Calculated properties

crystal, symmetry, case, functional, remark, result
WSi2, I4/mmm, Os migration by the interstitial mechanism, r2SCAN meta-GGA, not checked against measurements, barrier to migration parallel to the (001) plane 2.75 eV; Em (3D) 3.12 eV
diffusion of the B interstitial or interstitialcy along the Σ5 (210)[001] symmetric tilt grain boundary in diamond-cubic Si, -, charge +1, DD-PBE0, not checked against measurements; no finite-size charge correction, migration barrier along [001] 1.01 eV; migration barrier along [1-20] 1.12 eV; lowest activation energy for migration along the boundary minus that in the bulk 0.19 eV
diffusion of the Al self-interstitial along the (10-14) twin boundary in corundum Al2O3, -, charge +3, DFT (PBEsol), the same calculation in r2SCAN missed its lab check; no finite-size charge correction; the two grains differ in potential, migration barrier along [-12-10] 2.30 eV; migration barrier along [-2021] 1.87 eV; lowest activation energy for migration along the boundary minus that in the bulk 0.52 eV
diffusion of the pair of substitutional Cl and a vacancy on Al sites along the Σ5 (310)[001] symmetric tilt grain boundary in L12 Al3Sc, -, -, DFT (PBEsol), not checked against measurements; may depend on the cell's width, "migration barrier along [1-30] 2.33 eV; lowest activation energy for migration along the boundary minus that in the bulk -0.13 eV; migration barrier in the easiest direction minus the bulk's, plus the segregation energy -2.44 eV"
diffusion of the pair of substitutional Ti and a vacancy on Ni sites along the Σ5 (310)[001] symmetric tilt grain boundary in CsCl-type NiAl, -, -, r2SCAN meta-GGA, not checked against measurements; a path might leave an antisite behind; may depend on the cell's width; a lower path may exist, "migration barrier along [1-30] 4.31 eV; lowest activation energy for migration along the boundary minus that in the bulk -0.92 eV; migration barrier in the easiest direction minus the bulk's, plus the segregation energy -2.96 eV"
RuSi, Pm-3m, "Ti migration by the vacancy mechanism, on Si's site, paired with a vacancy of Si", RPBE on r2SCAN geometries, not checked against measurements; activation energies built on it missed their lab check, "Em (3D) 3.60 eV; maximum saddle-point energy of the dopant-moving jumps, with the lowest dopant–vacancy pair as zero 3.60 eV"
diffusion of the interstitial C along the coincidence interface of tetragonal MoSi2(110) with N-terminated TiN(111), -, "matched at 4:9 surface cells, rotated by 0.1°, TiN strained by 0.9% and 0.6%", DFT (PBEsol), the same calculation in r2SCAN missed its lab check; an idealized interface; some host atoms leave their sites in the lowest form, "migration barrier along [-111] 1.97 eV; in-plane migration barrier perpendicular to [-111] 1.97 eV; lowest activation energy for migration along the boundary minus that in the bulk 1.57 eV; migration barrier in the easiest direction minus the bulk's, plus the segregation energy -1.58 eV"
Cu2O, Pn-3m, "Ca migration by the interstitial mechanism, path: the lowest for long-range travel, charge +2", r2SCAN meta-GGA, not checked against measurements, migration energy 0.26 eV